DFT results

Formula & Space group & System & Method & Cell volume per atom [Å3/atom] \\
\hline
Sc2RuMg & P4/mmm & pressurized to 1.5 GPa & DFT (PBEsol) & 19 \\